Computed values

Q: What does r²SCAN give for an In atom (bonded to 5 O; 3.00 Å from the defect) at interstitial H (charge -1; as H on metal; nearest metals Ga at 1.5 Å, Zn at 2.7 Å, Ga at 2.8 Å, Ga at 3.0 Å and In at 3.0 Å) in amorphous InGaZnO4 of low density (5.24 g/cm³) (remark: not checked against measurements; a learned potential made the glass; usually not the lowest form at this charge; without the cell's charged background, about 0.2 eV higher per unit of positive charge; with the core hole its sign may differ)?
A: The In 1s binding energy shift in the initial-state approximation, relative to the In mean in the pristine film is 0.37 eV and the initial-state In 1s core-level binding energy shift relative to the same atom in the defect-free structure is 0.41 eV.

Q: What does r²SCAN give for an In atom (bonded to 5 O; 2.75 Å from the defect) at interstitial H (charge -1; as a hydroxyl; nearest metals Ga at 2.4 Å, In at 2.7 Å, In at 2.7 Å, In at 2.8 Å and In at 2.8 Å) in a-In–Ga–Zn–O with cation ratio In:Ga:Zn = 2:1:1 (remark: not checked against measurements; a learned potential made the glass; metals trap two of the electrons, and in HSE06 such forms are almost never as stable as charge +1; without the cell's charged background, about 0.2 eV higher per unit of positive charge; with the core hole its sign may differ)?
A: The In 1s binding energy shift in the initial-state approximation, relative to the In mean in the pristine film is -0.40 eV and the initial-state In 1s core-level binding energy shift relative to the same atom in the defect-free structure is -0.19 eV.

Task: estimate the r²SCAN result for an In atom (bonded to 6 O; 3.88 Å from the defect) at an O vacancy holding one H (charge +1; as H on metal; the missing O was bonded to 2 In and 1 Ga; nearest metals In at 2.0 Å, In at 2.1 Å, Ga at 2.8 Å, In at 3.1 Å and Ga at 3.2 Å) in amorphous indium gallium oxide with an atomic In:Ga ratio of 2:1 (remark: not checked against measurements; a learned potential made the glass; includes a lasting rearrangement of the glass; without the cell's charged background, about 0.2 eV higher per unit of positive charge; with the core hole its sign may differ).
Answer: In 1s binding energy shift in the initial-state approximation, relative to the In mean in the pristine film 0.42 eV and initial-state In 1s core-level binding energy shift relative to the same atom in the defect-free structure 0.04 eV

Q: What does r²SCAN give for an In atom (bonded to 5 O; 2.94 Å from the defect) at an O vacancy holding two H (charge +2; as one H on metal and a hydroxyl; the missing O was bonded to 1 In and 3 Zn; nearest metals Zn at 1.9 Å, Zn at 2.2 Å, In at 2.3 Å, Zn at 2.8 Å and Zn at 3.1 Å) in amorphous indium zinc oxide with an atomic In:Zn ratio of 1:5 (remark: not checked against measurements; a learned potential made the glass; without the cell's charged background, about 0.2 eV higher per unit of positive charge; with the core hole its sign may differ)?
A: The In 1s binding energy shift in the initial-state approximation, relative to the In mean in the pristine film is -0.06 eV and the initial-state In 1s core-level binding energy shift relative to the same atom in the defect-free structure is 0.10 eV.

Q: What does r²SCAN give for an In atom (bonded to 6 O; 3.80 Å from the defect) at interstitial H (charge -1; as H on metal; nearest metals In at 1.8 Å, In at 1.9 Å, Ga at 3.1 Å, Ga at 3.3 Å and In at 3.3 Å) in a-In–Ga–Zn–O with cation ratio In:Ga:Zn = 10:1:1 (remark: not checked against measurements; a learned potential made the glass; usually not the lowest form at this charge; includes a lasting rearrangement of the glass; without the cell's charged background, about 0.2 eV higher per unit of positive charge; with the core hole its sign may differ)?
A: The In 1s binding energy shift in the initial-state approximation, relative to the In mean in the pristine film is 0.21 eV and the initial-state In 1s core-level binding energy shift relative to the same atom in the defect-free structure is 0.17 eV.

Q: What does r²SCAN give for an In atom (neighbours O at 2.05, 2.12, 2.17, 2.17 and 2.20 Å; nearest metal Zn at 2.96 Å; 2.46 Å from the defect) at an O vacancy (charge +2; the missing O was bonded to 3 In; nearest metals In at 2.3 Å, In at 2.5 Å, In at 3.0 Å, In at 3.2 Å and In at 3.3 Å) in a-In–Ga–Zn–O with cation ratio In:Ga:Zn = 5:1:6 (remark: not checked against measurements; a learned potential made the glass; includes a lasting rearrangement of the glass; without the cell's charged background, about 0.2 eV higher per unit of positive charge; with the core hole its sign may differ)?
A: The In 1s binding energy shift in the initial-state approximation, relative to the In mean in the pristine film is 0.35 eV and the initial-state In 1s core-level binding energy shift relative to the same atom in the defect-free structure is 0.64 eV.

Task: estimate the r²SCAN result for an In atom (bonded to 5 O; 3.01 Å from the defect) at interstitial H (charge -1; as a hydroxyl; nearest metals Zn at 2.3 Å, Zn at 2.4 Å, In at 2.7 Å, Zn at 2.7 Å and Zn at 2.8 Å) in amorphous In-Zn oxide (In:Zn = 1:3) (remark: not checked against measurements; a learned potential made the glass; it may ionize in a larger cell; metals trap two of the electrons, and in HSE06 such forms are almost never as stable as charge +1; without the cell's charged background, about 0.2 eV higher per unit of positive charge; with the core hole its sign may differ).
Answer: In 1s binding energy shift in the initial-state approximation, relative to the In mean in the pristine film -0.05 eV and initial-state In 1s core-level binding energy shift relative to the same atom in the defect-free structure 0.09 eV

Task: estimate the r²SCAN result for an In atom (bonded to 6 O; 2.35 Å from the defect) at an O vacancy holding one H (charge -1; as H on metal; the missing O was bonded to 2 In and 2 Ga; nearest metals Ga at 1.8 Å, Ga at 2.2 Å, In at 2.3 Å, In at 2.3 Å and Ga at 3.4 Å) in amorphous In-Ga-Zn oxide (In:Ga:Zn = 4:1:1) (remark: not checked against measurements; a learned potential made the glass; the structure isn't a minimum in HSE06; it may ionize in a larger cell; metals trap two of the electrons, and in HSE06 such forms are almost never as stable as charge +1; without the cell's charged background, about 0.2 eV higher per unit of positive charge; with the core hole its sign may differ).
Answer: In 1s binding energy shift in the initial-state approximation, relative to the In mean in the pristine film 0.18 eV and initial-state In 1s core-level binding energy shift relative to the same atom in the defect-free structure -0.12 eV